First-principles data

Sr<sub>4</sub>Pd<sub>8</sub>Bi<sub>3</sub>Sb (space group #42), (010) biaxial strain, ε = +3% by rev-vdW-DF2 => average DOS within approximately ±0.4 eV of the Fermi level 0.477 states/eV per atom